Simulation summary

formula	space group	theory	remark	magnetic moment per atom [μ_B/atom]
CsNdTe2	R-3m	DFT-r2SCAN	4f moments left out	0.00